* Q³ α-cristobalite SiO2(101) surface (4.9 SiOH nm⁻²), band of the Si-O stretch of OH bonded to Si (mixed with the motion of the slab's own bonds; one mode per cell) at the reacting site after the step O-HfCl3* + NH3 → O-HfCl2(NH2)* + HCl (earlier: HfCl4 binds at O-H and loses Cl as HCl), 1.6 nm² per periodic cell: r2SCAN+rVV10 (remark: not checked against measurements; the product may have lower forms) integrated IR absorption intensity per cell, polarised along the surface normal 45 km/mol